[DFT (PBEsol)] GaTi3N4 (Pm-3m): longitudinal sound speed in the polycrystalline material = 8.751 km s⁻¹, speed of sound (shear waves, polycrystal) = 4.852 km s⁻¹, Debye temperature from elastic constants = 761.1 K
[DFT (PBEsol)] HfSi (Fm-3m): longitudinal sound speed in the polycrystalline material = 4.540 km s⁻¹, speed of sound (shear waves, polycrystal) = 2.254 km s⁻¹, Debye temperature from elastic constants = 284.1 K
[BLYP] KTl2AlF6 (Fm-3m) (remark: doubtful: the cell is unstable against strain in DFT): longitudinal sound speed in the polycrystalline material = 3.088 km s⁻¹, speed of sound (shear waves, polycrystal) = 1.358 km s⁻¹, Debye temperature from elastic constants = 174.8 K
[DFT (PBEsol)] La4SnGe3 (Cm): longitudinal sound speed in the polycrystalline material = 4.160 km s⁻¹, speed of sound (shear waves, polycrystal) = 2.359 km s⁻¹, Debye temperature from elastic constants = 259.4 K